Calculated properties

interstitial oxygen segregated at the NiSi0.5Ge0.5(10-1)/Si0.5Ge0.5(111) interface, 2D concentration of 0.94×10¹⁴ atoms per cm² by DFT (r2SCAN) (remark: another sort of site lies lower; an idealized interface; this method failed its lab check) -> segregation energy E_seg from the Si0.5Ge0.5 interior -0.58 eV, segregation energy E_seg from the NiSi0.5Ge0.5 interior -3.39 eV, Schottky barrier height change for electrons relative to the clean interface -0.01 eV